18R-ZnS (R3m): theory against experiment

Lattice constant c: calculated: PBE 56.64 Å; PBEsol 55.76 Å; r2SCAN 56.07 Å | measured: 46.79 Å (SiC-type polytype, c = 46.79 A)
Lattice constant a: calculated: PBEsol 3.787 Å; r2SCAN 3.809 Å; PBE 3.849 Å | measured: 3.822 Å (SiC-type polytype, c = 46.79 A); 3.82 Å (15R, hexagonal axes); 3.83 Å (15R)